| compound | space group | system | functional | remark | result |
|---|---|---|---|---|---|
| hexagonal lanthanum(III) oxide | No. 164 | Zr_{La}–Oᵢ, charge 0, spin 1/2, about Cs symmetry, nucleus: La with 7 O at 2.28 to 2.78 Å, 5.51 Å from the atom with the most spin | r²SCAN on HSE06 geometries | this charge is never the stable one; the isotropic part lacks core polarization | isotropic part of the ¹³⁹La hyperfine tensor 6.52 MHz; ¹³⁹La dipolar hyperfine term A_dip (A∥ = A_iso + 2A_dip) 0.81 MHz |
| bimolecular gas-phase exchange TiHF₃ + SiH₄ → TiH₂F₂ + SiH₃F | - | - | ωB97X-D3(BJ) | - | activation entropy at 298 K and 1 bar relative to the separated reactants on the singlet surface -135.4 J/(mol K); ZPE correction to the singlet barrier height measured from the isolated reactants 8.1 kJ/mol |
| monoclinic hafnium dioxide | No. 14 | Ba_{Hf}–Ta_{Hf}, total spin moment of 0 μB in the -1 charge state and 1 μB in the -2 charge state | DD-r²SCAN | the host also self-traps holes; such values missed their lab check | E_em^vert (h⁺ capture, initial q = -2) 4.39 eV; E_abs for hole photoemission to the valence band from q = -1 (vertical) 6.38 eV |
| isolated Ir atom adsorbed at the B-type ledge of Mg(0001) (triangular microfacet geometry) | - | - | PBEsol | the adatom is metastable, as it's lower once it enters or rearranges the surface | ΔE(terrace → step foot) -1.499 eV |